Computed values

compound  symmetry  system  method  remark  result
adsorbate-free (-111) face of monoclinic-phase HfO2  -  band of the rock of CH3 bonded to Si (mixed with the antisymmetric Si-C stretch of CH3 bonded to Si; the 3rd highest in wavenumber of 3 such; one mode per cell) at the reacting site after the step SiMe2(NMe2)2 → SiMe2(NMe2)* + NMe2*, computational cell 1.3 nm² in area  rev-vdW-DF2  not checked against measurements; the product may have lower forms  infrared intensity I_⊥ (per cell, field perpendicular to the surface plane) 0.4 km/mol
reaction Ru(acac)2(CO)* → Ru(acac)2* + CO* on Al/Ru-terminated RuAl(110)  -  acac: acetylacetonate  optB88-vdW//rev-vdW-DF2  this method puts whole depositions too far uphill  reaction energy with each species adsorbed separately -0.27 eV
Co(CH3CH(CH3)NCHCNCH(CH3)CH3)(iPr-dad) adsorbed on Co/Si-terminated CoSi2(110)  -  iPr-dad: 1,4-diisopropyl-1,4-diazabutadiene  rev-vdW-DF2  -  nearest-neighbour Co_ads–Si_surf distance 2.16 Å; shortest Co_ads–Co_surf distance 2.51 Å; nearest-neighbour N_ads–Co_surf distance 2.02 Å; nearest-neighbour N_ads–Si_surf distance 1.86 Å; nearest-neighbour C_ads–Si_surf distance 1.89 Å; max. C-C bond length (adsorbate) 1.53 Å
c-BN  -  C-for-B substitution neighboring an O-for-N substitution (C_{B}–O_{N}), charge -1, spin 1/2, about Cs symmetry, nucleus: B with 4 N at 1.55 to 1.61 Å, 2.6 Å from the atom with the most spin, mean of 2 alike  HSE06  -  C_Q(¹¹B) 0.43 MHz; η_Q 0.68; ∫(ρ↑ − ρ↓) dV over the atom's Voronoi cell 0.017 electrons; integrated s spin density inside the atomic PAW sphere 0.004 electrons; spin-up minus spin-down p occupation in the atom's PAW sphere 0.011 electrons
hydroxylated wurtzite ZnO(10-10), with 3.0 terminal OH, 3.0 bridging OH and 3.0 H2O per nm² of surface  -  surface O atom (bonded to Zn, and to Ti of the adsorbate; accepting an H bond from O; 0.1 Å below the adsorbate-free surface's top heavy atom) beside the adsorbed product of the step O-H* + TiCl4 → O-TiCl3* + HCl, surface coverage 0.75 nm⁻²  HSE06 ΔSCF on r2SCAN+rVV10 geometries  its lab check passed, but had no case like this; the product may have lower forms  O 1s BE (vs. E_vac of the adsorbate-free surface, one-point calibration to experiment) 534.99 eV; O 1s relative binding energy (substrate line set to zero) 0.04 eV
wurtzite AlN with Si on 6.25% of the cation sites and compensating vacancies on 2.08% of the cation sites  -  (0001) film at +3% biaxial strain, one quasi-random Al44Si3N48 cell, uniform polarization reversal through the layered hexagonal structure  r2SCAN+rVV10  not checked against measurements  polarization reversal barrier 206.4 meV per formula unit; energy of the polarization-reversed state with respect to the starting state, for a fixed dopant arrangement -0.3 meV per formula unit; P_s along c (ΔP/2) 122.7 μC/cm²
normal Si-O bond in the near-interface region of the Si4O5N2/Si(001) stack  -  1.4 Å into the amorphous Si4O5N2 from interface 1, total charge 0, reaction: among the atoms of Si-O + H2, a step that breaks H-H and forms Si-H and O-H  HSE06 + transition-state theory with a kT/h prefactor  one path at one site in one model; a more direct path may be much lower; not checked against measurements  lg(k_f/s⁻¹), ZPE-corrected, at 125 °C -23.1; lg(k_f/s⁻¹), ZPE-corrected, at 400 °C -8.2
gas-phase MoO2Br2 + In(CH3)3 ligand-exchange product complex before dissociation into MoO2(CH3)Br and In(CH3)2Br  -  singlet state  ωB97X-D3(BJ)  -  In-Br internuclear distance for the bond formed in going from reactants to products 2.64 Å; In–Br Mayer BO (bond made in the reaction) 0.46
8-formula-unit perovskite SrHfO3 supercell with 1 La_Sr and 1 K_Sr  -  lowest-energy configuration found, zero stress, space group Pm, pseudocubic axes a ≤ b ≤ c, single-domain response at 0 K and constant strain  LDA  the same calculation in r2SCAN+rVV10 missed its lab check  min. principal dielectric constant (static) 25.2; intermediate principal value of the static permittivity tensor 28.0; largest principal static dielectric constant 29.6
amorphous indium zinc oxide with an atomic In:Zn ratio of 5:1  -  O atom (bonded to 1 In and 3 Zn at 1.90 to 2.28 Å), quenched structure 3, no defects  HSE06 on r2SCAN geometries  such values missed their lab check; a learned potential made the glass  ¹⁷O quadrupole coupling constant (C_Q) 2.13 MHz
the reaction Si3H8* → SiH3SiH2SiH2* + H* on Si-terminated NbSi2(10-12) precovered with 7.8 CH3O per nm²  -  1.53 nm² cell  RPBE//rev-vdW-DF2  the surface itself rearranges; an adsorbed state may be short-lived; it may split as it lands; the barrier may be too high, as the path starts above the reactants' lowest state; the layer rearranges into a higher form than its reference, and a lower one may exist; the reactant is unbound in this method, so this means little  activation barrier relative to the adsorbed reactant 2.77 eV
TiAl  P4/mmm  interstitial He, under 1 bar of He, if no compound forms  r²SCAN  not checked against measurements; run without spin, though r2SCAN would give the crystal moments  log10 of the helium solubility (atoms per host atom) at 100 °C -54.9; log10 of the helium solubility (atoms per host atom) at 400 °C -33.1; log10 of the helium solubility (atoms per host atom) at 800 °C -23.0
the reaction CH3NH* → CH3* + NH* on Al/Cu-terminated θ-CuAl2(101)  -  -  harmonic transition-state theory on r2SCAN+rVV10//rev-vdW-DF2  the same calculation in rev-vdW-DF2 missed its lab check on barriers  log10 k_f(200 °C) in s⁻¹ -8.6; log10 k_f(300 °C) in s⁻¹ -4.6; log10 k_f(400 °C) in s⁻¹ -1.8; log10 of the reverse rate coefficient in s⁻¹ per surface site at 300 °C, for unit coverages of the reacting species -9.4
HfZrO4  Pc  Ga on Hf's site next to N on O's site, polar orthorhombic phase, Hf and Zr in alternate (001) planes, charge +3, at a 3-fold site of O, C1 symmetry, local vibrational mode: the 2nd highest of 2 found about its light atoms, an asymmetric O-N-O stretch  r²SCAN  its lab check passed, but had no case like this; further local modes may be missing  Δω_harm (¹⁴N → ¹⁵N at the defect N) -20.2 1/cm; ¹⁶O → ¹⁸O isotope shift of the harmonic frequency for an O atom 1.36 Å from the defect N atom -14.4 1/cm
bare (1-102) surface of α-Al2O3  -  C atom (in C2H5S; bonded to 2 H, C and S) of reacted EtSH (split into C2H5S (on Al) and H (on O)), surface coverage 0.82 nm⁻²  r2SCAN ΔSCF on r2SCAN+rVV10 geometries  not checked against measurements; other products may be lower  CLS of C 1s relative to C bonded to 2 H, C and S in ethanethiol vapour -1.24 eV; initial-state part of the C 1s shift (relative to C bonded to 2 H, C and S in gaseous EtSH) -0.09 eV; final-state (screening) part of the C 1s shift (relative to C bonded to 2 H, C and S in gaseous EtSH) -1.15 eV
4H-SiC  P63mc  interstitial As, 4H polytype, neutral, 1 unpaired electron, averaged over directions  PBEsol (partly with r2SCAN force constants) + T-matrix and Boltzmann transport  the same calculation in r2SCAN missed its lab check; leaves out scattering by the defect's spin or reorientation; from a small supercell, whose images affect the defect strongly; rough, as a distortion around the defect is nearly unstable  defect concentration giving Δκ_L/κ_L,0 = −10% at room temperature 9.8e+17 per cm³; defect concentration giving Δκ_L/κ_L,0 = −50% at room temperature 2.3e+19 per cm³
aqueous conversion of [Ba(C6H5O2)(H2O)8]⁺ (capped square antiprismatic, singlet, ligand bound by 1 phenolic O, protonated at phenolic O) to [Ba(C6H5O2)(H2O)6]⁺ (pentagonal bipyramidal, singlet, ligand bound by 1 phenolic O, protonated at phenolic O)  -  balanced by liquid water; ligand, in any protonation state: catecholate  r2SCAN-D4/SMD//B3LYP-D4 with no outer waters  not checked against measurements  standard free energy change ΔG° at 25 °C -0.1 kJ/mol
Si0.5Ge0.5(100)-(2×1), with one Cl on each dimer atom  -  F atom (in FN; bonded to N) of reacted NF3 (split into FN (on Ge and Si), F (on Si) and F (on Ge)), coverage 0.82 per nm²  r2SCAN on r2SCAN+rVV10 geometries  one random arrangement of the alloy; other products may be lower  ground-state QTAIM charge of F -0.38 e
ZrN  No. 225  relaxed [100] tensile loading at a fixed hydrostatic pressure of 8 GPa, with the pressurized crystal as the stress and strain reference  r²SCAN  not checked against measurements; in r2SCAN an instability sets in before the peak  tensile σ_ideal (first true-stress peak) 36.2 GPa; engineering strain at the peak of the tensile stress–strain curve 13.4 %
OH⁻-induced splitting of Ge(SiH3)(OH)F-SiH3 (SiGe model cluster) at its Ge–Si bond under aqueous conditions  -  with 3 extra explicit water molecules and 1 M etchant, via an associative route  LC-ωPBE-D3(BJ)/SMD//B3LYP-D4  this method missed its lab check; the change with temperature is unreliable; ωB97M-V's barriers for Ge and SiGe are far above those from measured etch rates  base-10 logarithm of the per-bond Eyring rate in s⁻¹ at 80 °C and an etchant concentration of 1 mol L⁻¹ -1.5
gas-phase dissociation BH(iPr)2 → BH(iPr) + iPr  -  -  r2SCAN-D4//ωB97X-D3(BJ)  not checked against measurements  bond dissociation energy at 0 K 3.77 eV
polar orthorhombic (Pca21) ZrO2 with Sn on 6.25% of the cation sites  -  (111) film, equibiaxial strain 0%, one SQS realization, cell contents Zr30Sn2O64  r2SCAN+rVV10  -  CN_eff(Sn) 6.4; mean bond length around Sn 2.113 Å; CN_eff(Zr) 6.7; mean bond length around Zr 2.145 Å; CN_eff(O) 3.4; mean bond length around O 2.142 Å
originally adsorbate-free NiSi(010) (space group setting Pnma, shortest cell edge b) after an uptake of 14.2 S atoms/nm²  -  periodic surface cell, 1.13 nm² in area  r2SCAN+rVV10  a rebuilt layer, which a real surface needn't reach; from a provisional projection; the starting surface has a lower form  arithmetic mean of the S-Si ICOHP over added S atoms bonded to 2 Si -6.28 eV; average S–Si ICOBI of added S atoms coordinated to 2 Si 0.88
MoO2Cl2 adsorbate on Si(111) with a complete Si–OH termination layer  -  molecular adsorption, coverage 0.87 nm⁻²  HSE06-D3//r2SCAN+rVV10  not checked against measurements; the gap nearly closes, so it's sensitive to the cell and method; an idealized termination; at best metastable, as a reacted form is lower in r2SCAN+rVV10  adsorption energy, negative when adsorption is favourable -1.01 eV